{"compound": "Hf2CrZn", "space_group": "P4/mmm", "system": "keeping the Ti2CrZn lattice", "method": "SCAN", "density of states N(E) averaged over approximately EF ± 0.2 eV [states/eV per atom]": 0.845, "average vF [10⁵ m/s]": 3.646}
{"compound": "Ni5CuGa4", "space_group": "P4/mmm", "system": "-2.4% biaxial strain in the (001) plane", "method": "SOGGA", "density of states N(E) averaged over approximately EF ± 0.2 eV [states/eV per atom]": 0.472, "⟨σ∥⟩ (tension positive) [GPa]": -2.158}
{"compound": "Hf3Co2Ag3", "space_group": "P-62m", "method": "AM05", "density of states N(E) averaged over approximately EF ± 0.2 eV [states/eV per atom]": 0.636}
{"compound": "CsLaAs", "space_group": "Imm2", "method": "LDA", "density of states N(E) averaged over approximately EF ± 0.2 eV [states/eV per atom]": 0.792}